Computed values

When HfV2Pd2 (space group #63) is calculated with PBEsol+DMFT, the largest screened d-shell local moment in the paramagnetic phase is 0.506 Bohr magnetons, the largest instantaneous d-shell moment m_inst is 2.000 Bohr magnetons and the quasiparticle mass renormalization is 1.374.

When LaPd3Si (space group P4mm) is calculated with PBEsol+DMFT, the largest screened d-shell local moment in the paramagnetic phase is 0.020 Bohr magnetons, the largest instantaneous d-shell moment m_inst is 0.720 Bohr magnetons and the quasiparticle mass renormalization is 1.014.

When MnFe7 (space group #225) is calculated with PBEsol+DMFT, the largest screened d-shell local moment in the paramagnetic phase is 2.901 Bohr magnetons and the largest instantaneous d-shell moment m_inst is 3.296 Bohr magnetons.

When CuGaW2O6 (space group R3) (-0.8% biaxial strain in the (0001) plane) is calculated with PBEsol+DMFT, the largest screened d-shell local moment in the paramagnetic phase is 0.000 Bohr magnetons, the largest instantaneous d-shell moment m_inst is 0.221 Bohr magnetons and the quasiparticle mass renormalization is 1.000.

We ran PBEsol+DMFT on Ca2Rh2Ag (space group #71) and found that its largest screened d-shell local moment in the paramagnetic phase is 0.166 Bohr magnetons, its largest instantaneous d-shell moment m_inst is 1.072 Bohr magnetons and its quasiparticle mass renormalization is 1.266.

We ran PBEsol+DMFT on ZrMoCN (space group #157) and found that its largest screened d-shell local moment in the paramagnetic phase is 0.188 Bohr magnetons, its largest instantaneous d-shell moment m_inst is 1.753 Bohr magnetons and its quasiparticle mass renormalization is 1.070.

When Hf2VS2Se4 (space group #156) (cell parameters taken from Hf2ZrS2Se4) is calculated with PBEsol+DMFT, the largest screened d-shell local moment in the paramagnetic phase is 1.267 Bohr magnetons, the largest instantaneous d-shell moment m_inst is 2.046 Bohr magnetons and the quasiparticle mass renormalization is 2.251.

We ran PBEsol+DMFT on MnFe2Al3 (space group #123) and found that its largest screened d-shell local moment in the paramagnetic phase is 2.132 Bohr magnetons and its largest instantaneous d-shell moment m_inst is 2.661 Bohr magnetons.

We ran PBEsol+DMFT on Ta2VC2Si (space group #107) and found that its largest screened d-shell local moment in the paramagnetic phase is 0.145 Bohr magnetons, its largest instantaneous d-shell moment m_inst is 1.737 Bohr magnetons and its quasiparticle mass renormalization is 1.077.

When SrNbNO2 (space group P4mm) (on the lattice of BaNbNO2) is calculated with PBEsol+DMFT, the largest screened d-shell local moment in the paramagnetic phase is 0.029 Bohr magnetons and the largest instantaneous d-shell moment m_inst is 1.458 Bohr magnetons.

When Nb2Ge (space group #129) is calculated with PBEsol+DMFT, the largest screened d-shell local moment in the paramagnetic phase is 0.071 Bohr magnetons, the largest instantaneous d-shell moment m_inst is 1.740 Bohr magnetons and the quasiparticle mass renormalization is 1.104.

When MnAl (manganese aluminum) (space group #221) ((110) in-plane biaxial strain of +0.8%) is calculated with PBEsol+DMFT, the largest screened d-shell local moment in the paramagnetic phase is 2.555 Bohr magnetons and the largest instantaneous d-shell moment m_inst is 2.962 Bohr magnetons.